Simulation summary

formula & method & remark & result \\
\hline
amorphous cobalt-boron-phosphorus (81 at.% Co, 10 at.% B and 9 at.% P) & r²SCAN & a learned potential made the glass & harmonic heat capacity (100 K) 0.231 J/(g K); harmonic heat capacity (150 K) 0.322 J/(g K); harmonic heat capacity (200 K) 0.374 J/(g K); harmonic heat capacity (250 K) 0.406 J/(g K); harmonic heat capacity (300 K) 0.426 J/(g K); harmonic heat capacity (400 K) 0.449 J/(g K) \\
amorphous Al$_{15.5}$Ta$_{12.8}$Hf$_{5.4}$O$_{66.2}$ & r²SCAN+rVV10 & a learned potential made the glass & harmonic heat capacity (500 K) 0.450 J/(g K); harmonic heat capacity (600 K) 0.470 J/(g K) \\
amorphous Si$_{11.3}$Zr$_{10.2}$Hf$_{9.1}$Al$_{7.2}$O$_{43}$N$_{19.3}$ & r²SCAN+rVV10 & a learned potential made the glass; this method failed its lab check; its conductivities tend to be low & Allen-Feldman thermal conductivity at 300 K 0.823 W/(m K); thermal diffusivity at 300 K 0.357 mm²/s \\
amorphous Hf$_{25}$Si$_{6.4}$Al$_{2.4}$O$_{66.3}$ & r²SCAN+rVV10 & a learned potential made the glass & density 7.47 g/cm³ \\